Simulation summary

Q: What does HSE06+D3 give for C$_{4}$H$_{5}$I$_{3}$O$_{3}$ (P$\bar{1}$, triclinic) (at 6 gigapascals)?
A: The theoretical lowest direct bandgap is 2.528 eV.

Task: estimate the DFT-PBEsol result for MgZnV2O6 (Amm2) (spins up-up-down).
Answer: ⟨d$_{NN}$⟩ 1.819 Å

Q: What does hybrid DFT (HSE06) give for PbSe$_{2}$ (Fm$\bar{3}$m, cubic)?
A: The theoretical band-gap energy is 0.00 eV.

Q: What does rVV10 give for W$_{2}$Mo$_{2}$Se$_{3}$Te$_{5}$ (P3m1, trigonal) (remark: doubtful: it includes the strain energy of another functional's geometry)?
A: The ΔH$_{f}$ is -0.17 eV per atom.

Q: What does hybrid DFT (HSE06) give for Ba$_{2}$Pb$_{4}$HfO$_{8}$ (I4/mmm, tetragonal) (at 3 gigapascals)?
A: The theoretical band-gap energy is 1.76 eV.

Task: estimate the SCAN0 result for CH4N2S (P21/c).
Answer: theoretical band-gap energy 6.51 eV

Task: estimate the SevenNet-0 (machine-learned potential) result for SrPdPO6 (P312).
Answer: ΔH$_{f}$ -1.61 eV per atom

Q: What does hybrid DFT (HSE06) give for Ir$_{2}$Sn$_{2}$SeS (Pc, monoclinic) (ε$_{biax}$ = +1.2% in the (010) plane)?
A: The theoretical band-gap energy is 1.02 eV.